DFT results

## pristine (0001) facet of β-phase Si3N4, surface Si atom (bonded to 3 N, and to F of the adsorbate; 0.2 Å below the adsorbate-free surface's top heavy atom; one of 3 alike) beside reacted WF6 (split into F4W (on N and Si) and 2 × F (on Si)), coverage 0.67 per nm²
r²SCAN on r²SCAN+rVV10 geometries results
remark: the surface is metastable, as it has a lower form; other products may be lower
Bader charge of Si (ground state): 3.12 e
Bader charge of Si (with the core hole, counting its charge): 3.16 e
range of the initial-state Si 2p3/2 shifts over the like atoms (highest less lowest): 0.29 eV

## Si(100)-(2×1) with two H atoms per dimer, one at each end, surface Si atom (bonded to 3 Si, and to In of the adsorbate; 1.2 Å below the adsorbate-free surface's top heavy atom; one of 2 alike) beside reacted InMe3 (split into CH3In (on Si) and 2 × CH3 (on Si)), coverage 0.85 per nm²
r²SCAN on r²SCAN+rVV10 geometries results
remark: other products may be lower
Bader charge of Si (ground state): -0.12 e
Bader charge of Si (with the core hole, counting its charge): -1.36 e

## low-cristobalite SiO2 (101) facet terminated by single silanols at 4.9/nm², Si atom (bonded to 2 Cl, and to O of the surface) of intact adsorbed SiCl2, coverage 0.61 per nm²
r²SCAN on r²SCAN+rVV10 geometries results
remark: at best metastable, as a reacted form is lower
Bader charge of Si (ground state): 1.54 e
Bader charge of Si (with the core hole, counting its charge): 1.50 e
adsorbate's gain of Bader electrons with the core hole (which overstates the charge transfer): 0.24

## 4H-SiC (space group P63mc), H–C defect pair (H(i)–C(Si)), 4H polytype, charge +1, on the Si site with 4 C at 1.88 to 1.89 Å
DFT-r2SCAN results
Bader charge of Si (mean over 3 atoms 3.3 Å from the defect's centre): 2.72 e